BaIrAsF [P4/nmm] was studied in r²SCAN, where its CIELAB lightness equals 64, its color coordinate a* equals -5, its b* equals 0.00 and its C* equals 5.
Cu<sub>4</sub>GeLaP<sub>2</sub> [P4/nmm] was studied in r²SCAN, where its CIELAB lightness equals 76, its color coordinate a* equals -3, its b* equals -4 and its C* equals 5.
Within r²SCAN, In<sub>3</sub>Mg<sub>12</sub>Pd [P4/mmm] is found to have a CIELAB lightness of 92, a color coordinate a* of 2, a b* of 1 and a C* of 2.
B<sub>2</sub>Ir<sub>5</sub>Mg<sub>2</sub>Mo [P4/mbm] was studied in r²SCAN, where its CIELAB lightness equals 75, its color coordinate a* equals 1, its b* equals -3 and its C* equals 3.
Within r²SCAN, Pd<sub>2</sub>Pt<sub>8</sub>Ta [C2/m] is found to have a CIELAB lightness of 86, a color coordinate a* of 1, a b* of 5 and a C* of 5.
Within r²SCAN, AgHfSc [C2/m] is found to have a CIELAB lightness of 79, a color coordinate a* of 4, a b* of 2 and a C* of 4.
NiPtZnAl [P4mm] was studied in r²SCAN, where its CIELAB lightness equals 76, its color coordinate a* equals 2, its b* equals 9 and its C* equals 9.
Within r²SCAN, Au<sub>9</sub>Mg<sub>2</sub>Zn<sub>3</sub> [C222] is found to have a CIELAB lightness of 90, a color coordinate a* of -1, a b* of 3 and a C* of 3.
Within r²SCAN, Al<sub>2</sub>Nb<sub>5</sub>Sb [I4/mcm] is found to have a CIELAB lightness of 77, a color coordinate a* of 1, a b* of 0.00 and a C* of 1.
MnRuSiV [F-43m] was studied in r²SCAN, where its CIELAB lightness equals 83, its color coordinate a* equals -2, its b* equals 0.00 and its C* equals 2.
Within r²SCAN, MgNbPt<sub>6</sub> [P4/mmm] is found to have a CIELAB lightness of 82, a color coordinate a* of -3, a b* of -4 and a C* of 5.
Ga<sub>3</sub>Pd<sub>2</sub>Sc<sub>2</sub> [C2/m] was studied in r²SCAN, where its CIELAB lightness equals 77, its color coordinate a* equals 2, its b* equals 5 and its C* equals 6.
PdRh<sub>2</sub>Sc<sub>4</sub> [R-3m] was studied in r²SCAN, where its CIELAB lightness equals 77, its color coordinate a* equals -4, its b* equals 14 and its C* equals 15.
Within r²SCAN, Pu2RuPb [P4/mmm] is found to have a CIELAB lightness of 79, a color coordinate a* of 2, a b* of 3 and a C* of 3.
Within r²SCAN, B<sub>6</sub>LaNi<sub>12</sub> [Cmc2<sub>1</sub>] is found to have a CIELAB lightness of 78, a color coordinate a* of 1, a b* of 5 and a C* of 6.
AsCoTa<sub>4</sub> [P4/mcc] was studied in r²SCAN, where its CIELAB lightness equals 79, its color coordinate a* equals 0.00, its b* equals 0.00 and its C* equals 0.00.
Within r²SCAN, Au<sub>3</sub>InSn<sub>3</sub> [R-3] is found to have a CIELAB lightness of 90, a color coordinate a* of -1, a b* of 2 and a C* of 2.
Se<sub>3</sub>Sn<sub>2</sub>Tl<sub>2</sub> [C2/m] was studied in r²SCAN+rVV10, where its CIELAB lightness equals 77, its color coordinate a* equals -2, its b* equals -2 and its C* equals 3.
Within r²SCAN, SrAcZn2 [Fm-3m] is found to have a CIELAB lightness of 83, a color coordinate a* of 0.00, a b* of -9 and a C* of 9.
Within r²SCAN, Cu<sub>4</sub>Si<sub>4</sub>Tm<sub>3</sub> [Immm] is found to have a CIELAB lightness of 74, a color coordinate a* of 3, a b* of 0.00 and a C* of 3.
AsNi<sub>2</sub>PSr<sub>2</sub> [P-6m2] was studied in r²SCAN, where its CIELAB lightness equals 74, its color coordinate a* equals -10, its b* equals 20 and its C* equals 22.
Within r²SCAN, NiS<sub>2</sub>Se<sub>3</sub>Y<sub>6</sub> [C2/m] is found to have a CIELAB lightness of 59, a color coordinate a* of 3, a b* of 6 and a C* of 6.
PtSc<sub>2</sub>Zn [P4/mmm] was studied in r²SCAN, where its CIELAB lightness equals 75, its color coordinate a* equals 4, its b* equals 12 and its C* equals 13.
Within r²SCAN, AuNb<sub>2</sub>Ni [P4/mmm] is found to have a CIELAB lightness of 80, a color coordinate a* of 3, a b* of 4 and a C* of 5.